Simulation summary

We ran r²SCAN on substitutional Cu on the Si site at the 30° Shockley partial dislocation in Si (space group Fd-3m, No. 227) (Burgers vector 1/6⟨112⟩, line along ⟨110⟩, glide plane (111), core structure: glide set, with its core atoms paired along the line, one defect per 15.4 Å of line) (remark: not checked against measurements) and found that its (0/-1) transition level above the bulk valence band maximum for the defect at the dislocation core is 0.20 eV, its Fermi level above the bulk VBM at which the defect in the bulk changes between charge states +1 and 0 is 0.09 eV, its Fermi level above the bulk VBM at which the defect in the bulk changes between charge states 0 and -1 is 0.30 eV and its Fermi level above the bulk VBM at which the defect in the bulk changes between charge states -1 and -2 is 0.74 eV.

When Mg on Si's site at the C core of the basal 90° Shockley partial in SiC (space group P63mc) (4H polytype, Burgers vector 1/3⟨1-100⟩, line along ⟨11-20⟩, glide plane (0001), core structure: glide set, with the single-period reconstruction, one defect per 12.3 Å of line) is calculated with HSE06 on r²SCAN geometries (remark: not checked against measurements), the Fermi level above the bulk VBM at which the defect in the bulk changes between charge states -1 and -2 is 1.15 eV.